DFT results

compound & symmetry & case & functional & remark & result \\
\hline
B3 AlP & - & Fe_Al, under the most favourable growth conditions for the dopant, Δμ_Fe = -0.08 eV and Δμ_Al = -0.68 eV relative to the elemental phases & r²SCAN with HSE06 band edges & not checked against measurements & formation energy at the VBM for charge state 0 1.50 eV; formation energy at the VBM for charge state -1 3.04 eV; formation energy at the VBM for charge state -2 5.79 eV; E_form (E_F at midgap) 1.50 eV \\
cubic GaSb & - & Ru_i, growth conditions chosen to minimise the dopant's formation energy, Ru chemical potential -0.71 eV referenced to the element & r²SCAN+rVV10 with HSE06 band edges & an unsure finite-size correction; a lower state may be missing; the guest may have taken a host atom's site; not checked against measurements & formation energy at the VBM for charge state +1 2.94 eV \\
ordered Ge0.25Si0.75 & P-4m2 & Ta_i, alloy with ordered site occupancies, growth conditions best suited to forming the defect, μ_Ta − μ_Ta(elemental) = -1.38 eV & r²SCAN with HSE06 band edges & a lower state may be missing; the defect may not keep this charge in a larger cell; not checked against measurements & formation energy at the VBM for charge state -2 7.21 eV \\
BN & F-43m & Mg_i, growth conditions chosen to minimise the dopant's formation energy, Mg chemical potential 0 eV referenced to the element & r²SCAN with HSE06 band edges & a lower state may be missing; not checked against measurements & formation energy at the VBM for charge state +2 7.39 eV; formation energy at the VBM for charge state +1 11.02 eV; formation energy at the VBM for charge state 0 15.44 eV; E_form (E_F at midgap) 13.18 eV \\
MgO & Fm-3m & interstitial Pt, in the growth that favours it most, with chemical potentials relative to the elements of 0 eV for Pt & r²SCAN with HSE06 band edges & a lower state may be missing; not checked against measurements & formation energy at the VBM for charge state +1 7.74 eV; formation energy at the VBM for charge state 0 10.53 eV; E_form (E_F at midgap) 10.53 eV \\
ZrO2 & P42/nmc & Al_i, growth conditions chosen to minimise the dopant's formation energy, Al chemical potential -0.51 eV referenced to the element & r²SCAN with HSE06 band edges + a polaron self-interaction correction & a lower state may be missing; not checked against measurements & formation energy at the VBM for charge state +2 -4.78 eV \\
sinoite (Si2ON2) & - & Ru_i, growth conditions chosen to minimise the dopant's formation energy, Ru chemical potential 0 eV referenced to the element & r²SCAN with HSE06 band edges & a lower state may be missing; an unsure finite-size correction; not checked against measurements & formation energy at the VBM for charge state +3 0.59 eV; formation energy at the VBM for charge state +2 0.50 eV; formation energy at the VBM for charge state -3 20.42 eV; formation energy at the VBM for charge state -4 27.55 eV \\
α-SnO & P4/nmm & Pt_Sn, under the most favourable growth conditions for the dopant, Δμ_Pt = -1.37 eV and Δμ_Sn = 0 eV relative to the elemental phases & r²SCAN+rVV10 with HSE06 band edges & an unsure finite-size correction; not checked against measurements & formation energy at the VBM for charge state 0 4.30 eV; E_form (E_F at midgap) 4.30 eV \\